First-principles data

According to r²SCAN+rVV10, Cl8K3MgRb3 (space group R-3m, No. 166) has a ⟨q_Bader⟩(Rb) of 0.85 e, a ⟨q_Bader⟩(K) of 0.86 e, a ⟨q_Bader⟩(Mg) of 1.75 e and a ⟨q_Bader⟩(Cl) of -0.86 e.
At the r2SCAN level, Cu2LaZn (space group Pnma, No. 62) shows a ⟨q_Bader⟩(La) of 1.36 e, a ⟨q_Bader⟩(Cu) of -0.51 e and a ⟨q_Bader⟩(Zn) of -0.33 e.
At the r²SCAN+U level, MnO8SbSn2 (space group Cmmm, No. 65) shows a ⟨q_Bader⟩(Mn) of 1.92 e, a ⟨q_Bader⟩(Sn) of 2.63 e, a ⟨q_Bader⟩(Sb) of 3.12 e and a ⟨q_Bader⟩(O) of -1.29 e.
At the r²SCAN+rVV10 level, KInSe2 (space group C2/c) shows a ⟨q_Bader⟩(K) of 0.83 e, a ⟨q_Bader⟩(In) of 1.13 e and a ⟨q_Bader⟩(Se) of -0.98 e.
At the r²SCAN+rVV10 level, Ag2Cs2PuTe4 (space group C2/m, No. 12) shows a ⟨q_Bader⟩(Cs) of 0.75 e, a ⟨q_Bader⟩(Ag) of 0.10 e, a ⟨q_Bader⟩(Pu) of 1.63 e and a ⟨q_Bader⟩(Te) of -0.84 e.
At the r²SCAN+rVV10 level, Br12CoLa7 (space group R-3, No. 148) shows a ⟨q_Bader⟩(La) of 1.57 e, a ⟨q_Bader⟩(Co) of -2.13 e and a ⟨q_Bader⟩(Br) of -0.74 e.
At the r²SCAN+rVV10 level, C10H10Cu2O12 (space group P2_1/c, No. 14) shows a ⟨q_Bader⟩(Cu) of 1.29 e, a ⟨q_Bader⟩(H) of 0.53 e, a ⟨q_Bader⟩(C) of 0.70 e and a ⟨q_Bader⟩(O) of -1.24 e.
At the r²SCAN+rVV10 level, CoSbSe3 (space group Pnma, No. 62) shows a ⟨q_Bader⟩(Co) of 0.60 e, a ⟨q_Bader⟩(Sb) of 0.95 e and a ⟨q_Bader⟩(Se) of -0.52 e.
At the r2SCAN level, Cu4NiZn4 (space group I4/mmm, No. 139) shows a ⟨q_Bader⟩(Ni) of -0.27 e, a ⟨q_Bader⟩(Cu) of -0.11 e and a ⟨q_Bader⟩(Zn) of 0.18 e.
According to r2SCAN, CuIrMg2 (space group Fm-3m, No. 225) has a ⟨q_Bader⟩(Mg) of 1.59 e, a ⟨q_Bader⟩(Ir) of -2.51 e and a ⟨q_Bader⟩(Cu) of -0.68 e.
According to r²SCAN+U, CsNaFe9(PO4)6F2 (space group P-1) has a ⟨q_Bader⟩(Cs) of 0.89 e, a ⟨q_Bader⟩(Na) of 0.91 e, a ⟨q_Bader⟩(Fe) of 1.54 e, a ⟨q_Bader⟩(P) of 3.88 e, a ⟨q_Bader⟩(O) of -1.55 e and a ⟨q_Bader⟩(F) of -0.83 e.
At the r2SCAN level, Ir2Ni2Rh (space group P-3m1, No. 164) shows a ⟨q_Bader⟩(Ni) of 0.15 e, a ⟨q_Bader⟩(Rh) of 0.08 e and a ⟨q_Bader⟩(Ir) of -0.19 e.
According to r²SCAN+U+rVV10, TlWBr6 (space group C2/c) has a ⟨q_Bader⟩(Tl) of 0.72 e, a ⟨q_Bader⟩(W) of 2.00 e and a ⟨q_Bader⟩(Br) of -0.45 e.
According to r2SCAN, Ni3PtV (space group Cm, No. 8) has a ⟨q_Bader⟩(V) of 1.25 e, a ⟨q_Bader⟩(Ni) of -0.09 e and a ⟨q_Bader⟩(Pt) of -0.97 e.
At the r2SCAN level, Ir4MnRh (space group C2/m, No. 12) shows a ⟨q_Bader⟩(Mn) of 0.97 e, a ⟨q_Bader⟩(Rh) of -0.02 e and a ⟨q_Bader⟩(Ir) of -0.24 e.
According to r2SCAN, GaMg3 (space group I4/mmm, No. 139) has a ⟨q_Bader⟩(Mg) of 1.10 e and a ⟨q_Bader⟩(Ga) of -3.30 e.
At the r2SCAN level, L12 CrPd3 (space group Pm-3m) shows a ⟨q_Bader⟩(Cr) of 1.02 e and a ⟨q_Bader⟩(Pd) of -0.34 e.
According to r2SCAN, HfNNiO (space group P2_1/m, No. 11) has a ⟨q_Bader⟩(Ni) of 0.28 e, a ⟨q_Bader⟩(Hf) of 2.48 e, a ⟨q_Bader⟩(O) of -1.29 e and a ⟨q_Bader⟩(N) of -1.46 e.
According to r2SCAN, TaMo6 (space group I4/mmm) has a ⟨q_Bader⟩(Ta) of 0.61 e and a ⟨q_Bader⟩(Mo) of -0.10 e.
According to r2SCAN, CuGaHf (space group P6_3mc, No. 186) has a ⟨q_Bader⟩(Hf) of 1.55 e, a ⟨q_Bader⟩(Cu) of -0.84 e and a ⟨q_Bader⟩(Ga) of -0.71 e.
At the r2SCAN level, AlBiGa (space group P2_1/m, No. 11) shows a ⟨q_Bader⟩(Ga) of -0.57 e, a ⟨q_Bader⟩(Al) of 0.85 e and a ⟨q_Bader⟩(Bi) of -0.28 e.
According to r2SCAN, Ag8Al4La (space group I4/mmm, No. 139) has a ⟨q_Bader⟩(La) of 1.55 e, a ⟨q_Bader⟩(Ag) of -0.61 e and a ⟨q_Bader⟩(Al) of 0.83 e.
At the r2SCAN level, Ag2MgZr2F14 (space group C2/m) shows a ⟨q_Bader⟩(Ag) of 1.33 e, a ⟨q_Bader⟩(Mg) of 1.81 e, a ⟨q_Bader⟩(Zr) of 2.91 e and a ⟨q_Bader⟩(F) of -0.74 e.
At the r2SCAN level, BaCaO6Zr2 (space group Imm2, No. 44) shows a ⟨q_Bader⟩(Ba) of 1.55 e, a ⟨q_Bader⟩(Ca) of 1.62 e, a ⟨q_Bader⟩(Zr) of 2.64 e and a ⟨q_Bader⟩(O) of -1.41 e.
At the r2SCAN level, Ag4AuZn4 (space group I4/mmm, No. 139) shows a ⟨q_Bader⟩(Ag) of -0.10 e, a ⟨q_Bader⟩(Au) of -0.53 e and a ⟨q_Bader⟩(Zn) of 0.23 e.
According to r2SCAN, Al2NbZr (space group P4/mmm, No. 123) has a ⟨q_Bader⟩(Zr) of 0.98 e, a ⟨q_Bader⟩(Nb) of -0.12 e and a ⟨q_Bader⟩(Al) of -0.43 e.
According to r²SCAN+rVV10, C5H4INO (space group Pna2_1, No. 33) has a ⟨q_Bader⟩(C) of 0.31 e, a ⟨q_Bader⟩(H) of 0.22 e, a ⟨q_Bader⟩(O) of -1.24 e, a ⟨q_Bader⟩(N) of -1.35 e and a ⟨q_Bader⟩(I) of 0.13 e.
At the r2SCAN level, Hf3Ru4Sc (space group Pmmm, No. 47) shows a ⟨q_Bader⟩(Sc) of 1.54 e, a ⟨q_Bader⟩(Hf) of 1.56 e and a ⟨q_Bader⟩(Ru) of -1.56 e.
At the r²SCAN+rVV10 level, K2Te4TlU (space group P2/m, No. 10) shows a ⟨q_Bader⟩(K) of 0.79 e, a ⟨q_Bader⟩(Tl) of 0.47 e, a ⟨q_Bader⟩(U) of 1.78 e and a ⟨q_Bader⟩(Te) of -0.96 e.
At the r2SCAN level, Al2O7Si2 (space group C2/m, No. 12) shows a ⟨q_Bader⟩(Al) of 2.60 e, a ⟨q_Bader⟩(Si) of 3.35 e and a ⟨q_Bader⟩(O) of -1.70 e.
According to r2SCAN, GaMg4Pd3 (space group P4/mmm, No. 123) has a ⟨q_Bader⟩(Mg) of 1.58 e, a ⟨q_Bader⟩(Pd) of -1.69 e and a ⟨q_Bader⟩(Ga) of -1.25 e.
According to r2SCAN, Ag3BaIn2 (space group P6/mmm, No. 191) has a ⟨q_Bader⟩(Ba) of 1.23 e, a ⟨q_Bader⟩(Ag) of -0.45 e and a ⟨q_Bader⟩(In) of 0.07 e.